hybrid DFT (HSE06) gives a complex of substitutional C and interstitial C (C_Si–C_i) in Si (elemental silicon) (charge 0, spin 1, about D2d symmetry, nucleus: Si with 1 C at 1.90 Å and 3 Si at 2.35 to 2.43 Å, 1.9 Å from the atom with the most spin, mean of 4 alike) (remark: the isotropic part lacks core polarization) a ²⁹Si isotropic hyperfine coupling constant of -39.7 MHz and a ²⁹Si anisotropic hyperfine parameter b (with A∥ = a + 2b) of -3.13 MHz.